When monolayer PtS$_2$ on monolayer HfS$_2$ (parallel, AbC BcA stacking) (sites labeled bottom to top, uppercase for anions and lowercase for cations, strained to the same lattice parameter) is calculated with DFT (LDA) (remark: not checked against measurements), the valence-band maximum (VBM) vs. vacuum above the slab is -6.319 eV and the conduction band edge with respect to the vacuum level above the slab is -5.489 eV.
We ran DFT (LDA) on m-HfO$_2$ (space group P21/c) with uncompensated oxygen vacancies at 3.12% of oxygen sites (epitaxially matched to polar-phase (111) at -2% in-plane biaxial strain, oriented to minimize its own energy, Hf$_{32}$O$_{62}$ cell) (remark: not checked against measurements; the monoclinic phase is strongly distorted) and found that its calculated VBM–CBM gap (counting any defect levels) is 1.1 eV.
We ran PBEsol with a finer k-mesh on r2SCAN+rVV10 geometries on an MFM capacitor at 0 V (ferroelectric: Pca21 Hf$_{0.5}$Zr$_{0.5}$O$_2$ (001), both electrodes: Si-terminated CoSi$_2$ (001)) (thickness 8 cation planes, ordered alloy, CoSi$_2$ (fluorite structure) strained to the film, abrupt single-domain model, P relative to cubic fluorite) (remark: the same calculation in r2SCAN+rVV10 missed its lab check; the electrode is strained by up to 5.1%; includes any change in the interface's bonding) and found that its change in the interfacial barrier E$_C$ − E$_F$ on ferroelectric switching (P away from minus toward the electrode) is 0.07 eV.
We ran PBEsol ΔSCF on r2SCAN+rVV10 geometries on a C atom (bonded to H and 2 C; one of 3 alike) of intact adsorbed MgCp2 on hydroxylated monoclinic HfO2(-111), with 2.3 terminal OH and 2.3 bridging OH per nm² (coverage 0.76 per nm²) (remark: its lab check passed, but had no case like this; partly dissociated, with a bond stretched by over 18%) and found that its C 1s binding energy (referenced to the vacuum level of the adsorbate-free surface, calibrated to one measured line) is 288.33 eV.
We ran HSE06 on r2SCAN+rVV10 geometries on planar-constrained hexagonal h-AlN with 12.5% of the cations replaced by Mg and 4.17% by Mo (no applied stress, one SQS realization with cell contents Al$_{40}$Mg$_6$Mo$_2$N$_{48}$) (remark: not checked against measurements) and found that its ΔE vs. wurtzite (B4) is 130.4 meV per formula unit.
When the N$_2$H$_4$ adsorbate on Ir(111) is calculated with optB88-vdW//rev-vdW-DF2 (remark: the same calculation in rev-vdW-DF2 missed its lab check), the E$_{ads}$ (negative if bound) is -1.65 eV and the reaction energy of formation from gaseous NH$_3$ and gaseous H$_2$ is 0.24 eV.
When germanium-doped ZrO$_2$ in the polar Pca2_1 phase, Ge on 3.12% of cation sites (no applied stress, one SQS realization with cell contents Zr$_{31}$GeO$_{64}$) is calculated with DFT (r2SCAN), the one third of the trace of the static dielectric tensor at fixed strain is 26.4, the ε$_{aa}$(0) at fixed strain, a being the long axis is 21.5, the static relative permittivity ε$_r$ along the b axis at constant strain is 28.9 and the polar-axis (c) static dielectric constant, strain-clamped is 28.7.
We ran transition-state theory on rev-vdW-DF2//r2SCAN+rVV10 on the reaction [CH3S]* + Hf(NMe2)4 → NMe2* + [CH3S]Hf(NMe2)3 (Hf(NMe2)4 = tetrakis(dimethylamido)hafnium) at a full inhibitor layer of methanethiol (bound by MeSH → CH3S* + ½ H2; 6.3 per nm²) on clean Ru(0001) surface (surface cell area 1.57 nm², p = 10 Pa) (remark: not checked against measurements; with estimated vibrations) and found that its log10(r$_{net}$ / s⁻¹) per site at 150 °C, competing reactions neglected is -29.8, its log10(r$_{net}$ / s⁻¹) per site at 250 °C, competing reactions neglected is -25.4 and its log10(r$_{net}$ / s⁻¹) per site at 350 °C, competing reactions neglected is -22.4.
When the complex formed by a H interstitial defect and an O interstitial in ordered Hf$_{0.5}$Zr$_{0.5}$O$_2$ (Pc, No. 7) (polar orthorhombic phase, Hf and Zr in alternate (001) planes, charge -1, at a 3-fold site of O, C1 symmetry, local vibrational mode: the 2nd highest of 3 found about its light atoms, a bend or wag of H across its bond to O) is calculated with RPBE at r2SCAN's lattice (remark: further local modes may be missing), the harmonic vibrational frequency is 1100 cm^-1.
We ran ωB97M-V//ωB97X-D3(BJ) on gaseous RhH(CO)2 (name: dicarbonylhydridorhodium) and found that its rhodium 4d content of the orbital containing the added electron in the relaxed negative ion is 29 %, its carbon 2p content of the orbital containing the added electron in the relaxed negative ion is 18 %, its rhodium 5s content of the orbital containing the added electron in the relaxed negative ion is 16 %, its carbon 2s content of the orbital containing the added electron in the relaxed negative ion is 11 %, its hydrogen 1s content of the orbital containing the added electron in the relaxed negative ion is 8 % and its oxygen 2p content of the orbital containing the added electron in the relaxed negative ion is 7 %.
When the gas-phase dissociative ionization e⁻ + Mo(C6H6)(CO)3 → Mo(C6H6)(CO)2 + CO⁺ + 2 e⁻ is calculated with PBE0-D3(BJ)//ωB97X-D3(BJ) (remark: not checked against measurements), the thermodynamic energy threshold E$_{thr}$ at 0 K is 16.34 eV.
When the coherent twin boundary through the anions on (111) in MgO (Fm-3m) is calculated with HSE06 on r2SCAN geometries (remark: not checked against measurements), the fault energy per unit area is 686 mJ/m².
We ran DFT (r2SCAN) on the H-N pair (interstitial H and interstitial N) in Ta (Im-3m) (108-site supercell, 3.22 Å apart, sharing 1 host neighbour, H beside 4 Ta, N beside 6 Ta) (remark: not checked against measurements) and found that its binding energy (positive for attraction) is -0.162 eV.
When hcp Mg (P63/mmc) is calculated with DFT (r2SCAN) (remark: not checked against measurements), the areal ballistic conductance for transport normal to the (0001) plane is 0.710 ×10¹⁵ S/m², the areal ballistic conductance for transport normal to the (10-10) plane is 0.685 ×10¹⁵ S/m², the areal ballistic conductance for transport normal to the (11-20) plane is 0.696 ×10¹⁵ S/m², the areal ballistic conductance for transport normal to the (10-11) plane is 0.708 ×10¹⁵ S/m² and the orientation-averaged ballistic conductance per unit area is 0.716 ×10¹⁵ S/m².
We ran RPBE//r2SCAN+rVV10 on the reaction ZrBr2* + F* + SiBr4(g) → ZrBr3* + SiFBr3(g) at a top Zr atom (originally bonded to 6 F) on β-ZrF4(-111) (1.80 nm² cell) (remark: not checked against measurements; a state may be metastable) and found that its reaction energy of the ligand's uptake is 0.21 eV.
We ran HSE06 on r2SCAN geometries on an In atom (bonded to 5 O at 2.06 to 2.21 Å) (the 3rd highest in coupling of 3 such) in amorphous In-Ga-Zn-O (In:Ga:Zn = 10:1:1) (no defects, quench #1) (remark: such values missed their lab check, which had only other elements; a learned potential made the glass) and found that its ¹¹⁵In quadrupolar coupling constant C_Q is -298 MHz.
When amorphous In-Ga-Zn-O (In:Ga:Zn = 3:1:1) (no defects, quench #1) is calculated with LAK ΔSCF on r2SCAN geometries (remark: such values missed their lab check; a learned potential made the glass), the change in the mean O 1s − In 3d binding energy difference relative to crystalline In$_2$O$_3$ is -0.03 eV, the change in the average O 1s − Ga 2p binding energy difference relative to crystalline β-Ga$_2$O$_3$ is -0.36 eV and the change in the mean O 1s − Zn 2p binding energy difference relative to crystalline ZnO is -0.33 eV.
We ran DFT (r2SCAN) on Mg-doped wurtzite BeO with Mg on 41.7% of cation sites (stress-free, Be$_{28}$Mg$_{20}$O$_{48}$ SQS supercell, one configuration, monodomain) (remark: not checked against measurements) and found that its d$_{33}$,f of a substrate-clamped film along the c axis is 9.37 pm/V.
We ran transition-state theory on HSE06-D3(BJ)//r2SCAN+rVV10 on the reaction N-H* + N-Si(SiCl3)Cl2* → (N)2Si(SiCl3)Cl* + HCl (later ligand exchange; following N-H* + Si2Cl6 → N-Si(SiCl3)Cl2* + HCl; the grafted Si is bonded to one NH of the surface; SiCl3 = trichlorosilyl) on β-Si$_3$N$_4$(0001) with 6.0 surface NH$_2$ and 6.0 surface NH species per square nanometre (1.50 nm² surface cell) (remark: r2SCAN+rVV10 missed its lab check on barriers; may be largely strain; the products lie above the transition state; the saddle may be that of another motion) and found that its decadic logarithm of the kinetic constant for passing over the barrier, k in s⁻¹, at 100 °C is -6.4, its decadic logarithm of the kinetic constant for passing over the barrier, k in s⁻¹, at 200 °C is -2.1, its decadic logarithm of the kinetic constant for passing over the barrier, k in s⁻¹, at 300 °C is 0.8 and its decadic logarithm of the kinetic constant for passing over the barrier, k in s⁻¹, at 400 °C is 2.8.
We ran scalar-relativistic LDA on a pair of neutral Ag and I atoms in vacuum (lowest-lying state found, central collision (b = 0), energy in the centre-of-mass frame) (remark: not checked against measurements) and found that its turning-point distance for a collision energy of 1 eV is 1.920 Å, its turning-point distance for a collision energy of 3 eV is 1.846 Å, its turning-point distance for a collision energy of 10 eV is 1.687 Å, its turning-point distance for a collision energy of 30 eV is 1.480 Å, its turning-point distance for a collision energy of 100 eV is 1.221 Å and its turning-point distance for a collision energy of 300 eV is 0.983 Å.
When NH$_3$ adsorption on Si(100)-2×1 with a single Br on each atom of every dimer (non-dissociative adsorption, θ = 0.85 nm⁻²) is calculated with CCSD(T)-corrected RPA+rSE//r2SCAN+rVV10 (remark: not checked against measurements), the adsorption energy E$_{ads}$ (negative = exothermic) is -0.18 eV.
We ran PBEsol (partly with r2SCAN force constants) + T-matrix and Boltzmann transport on a Mn atom occupying an Al lattice site in wurtzite aluminum nitride (P6$_3$mc, No. 186) (isotropic average, defect density 1e20 cm-3, -1 charge state, 5 unpaired spins, electron-phonon scattering not included) (remark: the same calculation in r2SCAN missed its lab check on dopants that give free carriers; the defect's scattering is probably a little low; leaves out scattering by the defect's spin or reorientation) and found that its κ$_L$ (300 K, boundary MFP 20 nm) is 28.0 W m-1 K-1, its κ$_L$ (300 K, boundary MFP 100 nm) is 57.7 W m-1 K-1 and its κ$_L$ (300 K, boundary MFP 1000 nm) is 97.4 W m-1 K-1.
We ran r2SCAN+rVV10 on a W atom (bonded to 6 C, and to 2 Al of the surface) of intact adsorbed W(CO)6 on pristine RuAl (110) facet (adsorbed at an areal density of 1.00/nm²) (remark: at best metastable, as a reacted form is lower) and found that its minimum bond distance r$_{min}$(W–C) is 2.00 Å, its longest W-C bond distance is 2.29 Å, its shortest W–Al bond length to the surface is 2.82 Å, its W-Al bond length to surface (max) is 2.86 Å and its height above the topmost non-hydrogen atom of the adsorbate-free surface is 2.3 Å.
We ran binary-encounter-Bethe (BEB) theory on Hartree-Fock orbitals with an ωB97M-V threshold on gaseous cyclohexene (remark: not checked against measurements) and found that its total electron impact ionisation cross-section at 70 eV is 14.6 Å², its total electron impact ionisation cross-section at 100 eV is 14.2 Å², its total electron impact ionisation cross-section at 200 eV is 11.2 Å², its total electron impact ionisation cross-section at 500 eV is 6.57 Å² and its total electron impact ionisation cross-section at 1000 eV is 3.97 Å².
When the Σ3(22-1)/(001)[1-10] asymmetric tilt GB in diamond cubic C is calculated with DFT-PBEsol (remark: from thin grains and few k-points, so it can be tenths of an eV off; the two grains' band edges are offset, which narrows the gap; a lower structure may exist), the E$_{HOMO}$ − E$_{VBM}$,bulk is -0.02 eV and the lowest unoccupied level relative to the bulk conduction band minimum is -2.60 eV.
We ran RPBE ΔSCF on r2SCAN+rVV10 geometries on an O atom (in CO; bonded to C, and to 2 Mo of the surface; one of 2 alike) of the adsorbed product of the step Co(C5H5)(CO)* → Co(C5H5)* + CO* (earlier: CoCp(CO)2 dissociates at its bond to CO) on clean Mo(110) surface (adsorbed at an areal density of 0.89/nm²) (remark: not checked against measurements; the product may have lower forms) and found that its core-level O 1s binding-energy shift (relative to O bonded to C in gaseous CoCp(CO)2, after adding the adsorbate-free surface's work function) is -2.80 eV.
When the fcc Ir(111) / 1 atomic plane of hcp Ru(0001) / fcc Ir(111) junction (listed from the bottom up, strained by up to 0.4%, close-packed rows parallel, the two leads twinned) is calculated with DFT (r2SCAN) (remark: an idealized interface), the Ru–Ir interlayer distance (Ir on top) is 2.16 Å and the shortest Ru–Ir bond length at the upper Ru/Ir interface is 2.67 Å.
We ran PBE0-D3(BJ) on r2SCAN+rVV10 geometries on the reaction Si-C + H2O → Si-OH + H-C of one molecule with one Si-C bond in hydrogenated amorphous silicon carbide (SiC:H) with 42% H (modelled as Si40C44H60) (at one 1.9 Å bond picked for a low transition state, with the attacked Si bonded to 4 C, and the leaving C to 4 Si at angles of 86°, 121° and 122° to the bond) (remark: the glass is a bond-switching model) and found that its calculated E$_g$(Γ) before the molecule arrives is 4.32 eV, its calculated Γ–Γ gap of the periodic cell at the reactant-complex geometry is 4.33 eV, its calculated HOMO–LUMO gap of the transition-state cell at Γ is 4.28 eV and its calculated Γ-point band gap of the product supercell is 4.19 eV.
When an O atom (bonded to 2 In, 1 Ga and 1 Zn; 3.42 Å from the defect) at an O vacancy (charge +2; the missing O was bonded to 1 In and 2 Ga; nearest metals Ga at 2.2 Å, In at 2.3 Å, Ga at 2.4 Å, Ga at 3.4 Å and Zn at 3.5 Å) in amorphous In-Ga-Zn-O (In:Ga:Zn = 2:3:1) is calculated with LAK on r2SCAN geometries (remark: such values missed their lab check; a learned potential made the glass), the ¹⁷O quadrupole coupling constant (C_Q) is -2.85 MHz.
We ran a mean-field microkinetic model on optB88-vdW//rev-vdW-DF2 (worse than guessing on published processes) on thermal ALD of RhSi on silicon-terminated RhSi(011) (MnP structure type, b < a < c) with dicarbonyl(cyclopentadienyl)rhodium(I) as the precursor followed by SiH$_4$ as the co-reactant (doses: 10 Pa for 2 s then 100 Pa for 10 s, with 5 s purges) (remark: this model missed its lab check; the model has no sink for the precursor's carbon, so any that stays limits growth) and found that its minimum temperature of the ALD window, scanned from 50 to 400 °C is 375 °C.
When polar orthorhombic Hf$_{0.5}$Zr$_{0.5}$O$_2$ (space group 29) with cation-site Al at 6.25% and compensating O vacancies on 1.56% of the O sublattice (stress-free, one Hf$_{15}$Zr$_{15}$Al$_2$O$_{63}$ SQS, homogeneous ferroelectric reversal along the tetragonal-mediated path) is calculated with DFT (LDA) (remark: the same calculation in r2SCAN+rVV10 missed its lab check; the tetragonal structure is distorted; real films switch at far lower fields), the intrinsic coercive field from the maximum slope of the switching path, forward is 8.7 MV/cm and the intrinsic E$_c$ from the steepest slope of the path (backward) is 5.7 MV/cm.
When Te segregated at the Σ5 (310)[001] symmetric tilt grain boundary in fcc Ag (Γ = 1/1.07 atoms/nm²) is calculated with RPBE (remark: only its sign in r2SCAN was checked against measurements), the change in Griffith work of interfacial separation per solute atom (Rice-Wang, negative if embrittling), solute at the energetically preferred site on either fracture surface is -0.88 eV.